Calculated properties

[RPBE on rescaled rev-vdW-DF2 geometries] one C atom filling a single Al vacancy in the top atomic layer of the Al-terminated (100) facet of RuAl, C relaxes off the site (remark: the same calculation in rev-vdW-DF2 missed its lab check on pure metals): substitution energy (C taken from gaseous CH4 minus 2 H2, Al returned to solid Al) = 3.07 eV, segregation energy (from the like site 5.8 Å deep, negative if this site is favored) = -2.04 eV